Simulation summary

formula, symmetry, method, remark, hole effective mass (harmonic mean over directions) [m_0]
CaZrAsPO8, Cm, r2SCAN, doubtful, 3.081